PET-OMat-S (machine-learned potential) predicts that a neutral Te-site vacancy (site 4 of 6) in a sheet of Bi2InSbTe6 (20-atom supercell, referenced to the pure elements) has a formation energy E_f of 1.52 eV.
DFT (PBE) predicts that a neutral P-on-As antisite (site 2 of 2) in orthorhombic Al4As3P [Amm2, no. 38] (64-atom supercell, referenced to the pure elements) (remark: doubtful: it includes the strain energy of another functional's geometry) has a formation energy E_f of -0.37 eV.
DFT (r2SCAN) gives a neutral Ni-site vacancy (next to 7 Fe and 5 Ni) in orthorhombic FeNi [Fmmm, no. 69] (in the nickel-rich limit, using a cell of 32 atoms) (remark: doubtful: it includes the strain energy of another functional's geometry) a formation energy E_f of 1.49 eV.
DFT (PBEsol) gives a neutral P self-interstitial in triclinic As2GaIn5P4 [P1, no. 1] (24-atom supercell, referenced to the pure elements) a formation energy E_f of 2.56 eV.
BLYP gives a neutral O vacancy (next to 2 Hf) in Hf3ZrO8 [I-42m] (24-atom cell, from the pure elements) a formation energy E_f of 6.22 eV.
SevenNet-0+D3(BJ) (machine-learned potential) gives a neutral Si-site vacancy in rhombohedral MgO3Si [R3c, no. 161] (40-atom supercell, referenced to the pure elements) a formation energy E_f of 12.52 eV.
DFT (r2SCAN) gives a neutral Ge-site vacancy (site 8 of 13) in trigonal Ge13Si2Sn [P3m1, no. 156] (64-atom supercell, referenced to the pure elements) (remark: doubtful: it includes the strain energy of another functional's geometry) a formation energy E_f of 1.78 eV.
PET-OMat-S (machine-learned potential) predicts that a neutral Li interstitial defect in cubic Si5Sn3 [P-43m, no. 215] (in the tin-rich limit, using a cell of 32 atoms) has a formation energy E_f of -0.16 eV.
PET-MAD-S 1.6 (machine-learned potential) predicts that a neutral P-site vacancy in tetragonal PSnSr [P4/nmm, no. 129] (24-atom supercell, referenced to the pure elements) has a formation energy E_f of 1.33 eV.
rev-vdW-DF2 gives a neutral Te-on-W antisite in hexagonal MoSe2Te2W [P-6m2, no. 187] (24-atom supercell, referenced to the pure elements) a formation energy E_f of 4.22 eV.
PET-OMat-S (machine-learned potential) gives a neutral Cs-site vacancy in AgCl6Cs2In double perovskite (30-atom supercell, referenced to the pure elements) a formation energy E_f of 4.77 eV.
DFT (PBEsol) gives a neutral O-site vacancy (next to 3 In and 1 Mg) in rhombohedral AlInMgO4 [R3m, no. 160] (28-atom supercell, referenced to the pure elements) a formation energy E_f of 4.70 eV.
r2SCAN+rVV10 predicts that a neutral Ge self-interstitial in monoclinic GeO8SiSn2 [C2, no. 5] (24-atom supercell, referenced to the pure elements) (remark: doubtful: it includes the strain energy of another functional's geometry) has a formation energy E_f of 1.08 eV.
DFT (r2SCAN) predicts that a neutral Cu-on-Zn antisite in trigonal CuS2Zn [P3m1, no. 156] (biaxially strained by +2% in the (0001) plane, supercell of 36 atoms, pure-element chemical potentials) has a formation energy E_f of 1.50 eV.
PET-MAD-S 1.6 (machine-learned potential) gives a neutral Ti-site vacancy in trigonal CHf2N2Ti [P3m1, no. 156] (24-atom supercell, referenced to the pure elements) a formation energy E_f of 5.13 eV.
BLYP predicts that a neutral In-on-Mn antisite in LiMn2InTe4 [I-42m] (32-atom cell, from the pure elements) (remark: doubtful: it includes the strain energy of another functional's geometry) has a formation energy E_f of 0.42 eV.